DFT results

quadruple perovskite BiCu3Mn4O12
functional: r2SCAN+U
E_f: -1.5 eV/atom

hexagonal titanium ruthenium arsenide (TiRuAs) [No. 189]
functional: r2SCAN
ε_2^inter(3 eV): 19
ε_2^inter(5 eV): 8.8

orthorhombic cesium silver sulfide (CsAgS) [No. 63]
functional: r2SCAN+rVV10
electron effective mass along b: 0.28 m₀
electron m* (∥ c): 0.36 m₀
effective mass of electrons along the crystallographic a axis: 0.99 m₀

cubic barium manganese plutonium oxide (Ba2MnPuO6) [No. 225]
functional: r2SCAN+U
E_f: -2.9 eV/atom

cubic CrAmCmHfO6 [No. 216]
functional: HSE06
largest absolute value of the integrated magnetization in a Cm atomic sphere: 6.78 μ_B
size of the largest magnetic moment inside any americium atomic sphere: 6.52 μ_B
size of the largest magnetic moment inside any chromium atomic sphere: 2.37 μ_B

IrAuIn4 [P4/mmm]
functional: r2SCAN
remark: metallic, and in good metals electrons carry most of the heat
bulk-to-shear modulus ratio: 3.33
longitudinal sound velocity v_L: 3.59 km/s
shear-wave speed c_s: 1.66 km/s
average sound velocity: 1.87 km/s
Debye temperature: 198 K
minimum lattice thermal conductivity: 0.48 W/m-K

rhombohedral ordered Sr0.5Ca0.5Au2Zn [No. 166]
functional: r2SCAN
ε_2^inter(0.5 eV): 38
ε_2^inter(0.75 eV): 40
ε_2^inter(1 eV): 23
ε_2^inter(1.25 eV): 15
ε_2^inter(1.5 eV): 16
ε_2^inter(2 eV): 8.4

Hf2InAl [P4/mmm]
functional: r2SCAN
volume-normalised absorption cross-section of a small spherical particle in water over 400–700 nm: 15 μm²/μm³
volume-normalised absorption cross-section of a small spherical particle in water over 700–1350 nm: 6.1 μm²/μm³

Ni2B [C2/m]
functional: r2SCAN
C11: 360 GPa
C12: 240 GPa
C13: 175 GPa
C22: 325 GPa
C23: 213 GPa
C33: 365 GPa

trigonal barium selenide (Ba2Se) [No. 164]
functional: r2SCAN+rVV10
wavelength at the reflectance minimum: 660 nm
reflectance at the local minimum of the reflection spectrum: 10 %

BaPuO4 [Pbcm]
functional: r2SCAN
NN Pu–O separation: 1.85 Å
NN Ba–O separation: 2.72 Å

MgRh2Zn2Ga2 [R-3m]
functional: r2SCAN
Rh 4d orbital occupancy per atom: 8.7
rhodium 4d band centre (filled states only, Fermi level at zero): -2.81 eV
Zn 3d orbital occupancy per atom: 10
zinc 3d band centre (filled states only, Fermi level at zero): -7.58 eV
Ga 4s orbital occupancy per atom: 1.3
gallium 4s band centre (filled states only, Fermi level at zero): -7.25 eV

tetradymite (Bi2Te2S) [No. 166]
functional: HSE06+SOC
electron effective mass along the lightest direction: 0.077 m₀
electron effective mass along the heaviest direction: 0.72 m₀
m*_DOS (electrons): 0.14 m₀
effective density of states in the conduction band at 300 K: 1.4e+18 cm⁻³
effective hole mass: 0.34 m₀
smallest eigenvalue of the hole effective mass tensor: 0.28 m₀

tetragonal Bi2Cu2O2TeS [No. 99]
functional: r2SCAN
bulk modulus: 80 GPa

loellingite FeAs2
functional: r2SCAN
C44: 86.2 GPa
C55: 152 GPa
C66: 164 GPa

CaZn2TcN4 [Pmn21]
functional: r2SCAN
distance to the convex hull: 0.0 meV/atom
cohesive energy of the solid: 4.23 eV/atom
ρ: 5.08 g/cc